Simulation summary

At the DFT (PBEsol) level, the (110) surface of CaMgYZn (P4mm) (7.6 Å film) shows a surface energy of 0.88 J/m2.
At the EAM (force field) level, a (110) slab of cubic WAl (Fd-3m, No. 227) (film thickness 8.8 Å) shows a surface energy of 1.52 J/m2.
According to DFT-LDA, the (110) surface of Mo2RhNi (Pmmm) (11.0 Å film) (remark: doubtful: it includes the strain energy of another functional's geometry) has a surface energy of 2.81 J/m2.
At the r²SCAN+rVV10 level, the (101) surface of Zr2Co2Cu (P4/mbm) (12.2 Å film) shows a surface energy of 2.11 J/m2.